According to r2SCAN, BaPtCuSb2 (space group P4/nmm) (remark: metallic, and in good metals electrons carry most of the heat) has a bulk over shear modulus of 2.34, a longitudinal sound speed of 3.69 km/s, a transverse sound speed of 1.93 km/s, a mean sound speed of 2.15 km/s, a Debye temperature of 222 K and a minimum lattice thermal conductivity of 0.50 W/(m K).